monoclinic AlInO3 (space group Cc), under uniaxial strain of -1.5% in the [010] direction by PBE+D3 → average electron effective mass 0.39 m_e
cubic double perovskite NbYBa2O6, +1% equibiaxial strain in (111) by LAK (remark: doubtful: the result may have an error that comes from the set-up or the analysis) → average electron effective mass 0.79 m_e
monoclinic ZnMg2O3 (space group C2/m), +1.5% biaxial strain parallel to (001), zero out-of-plane strain by DFT (PBE) → average electron effective mass 0.28 m_e
BaSrTi2O6 (space group Fm-3m), -3% uniaxial strain along [111] by DFT (PBEsol) → average electron effective mass 0.53 m_e
monoclinic In2SrBaO5 (space group Cc), under uniaxial strain of +0.5% in the [100] direction by DFT (PBE) → average electron effective mass 0.27 m_e
ZnPbSeTe (space group P3m1) by DFT (PBE) → average electron effective mass 0.40 m_e
monoclinic ZrHfO4 (space group P21) by GLLB-SC → average electron effective mass 1.68 m_e
trigonal Cd2MgTe3 (space group P3m1) by DFT (PBEsol) → average electron effective mass 0.09 m_e
tetragonal Ti2HfSr3O9 (space group P4/mmm) by r2SCAN meta-GGA → average electron effective mass 0.68 m_e
Ga4TeSeS2, free-standing 2D crystal, isotropic in-plane strain of +4% by DFT-LDA → average electron effective mass 0.18 m_e
tetragonal MnNaAs (space group P4/nmm) by DFT (PBEsol) (remark: doubtful: the gap is so narrow that the bands may be inverted) → average electron effective mass 1.72 m_e
Zn4InScO7 (space group P63/mmc), +2% biaxial strain in the (0001) plane by r2SCAN meta-GGA → average electron effective mass 0.24 m_e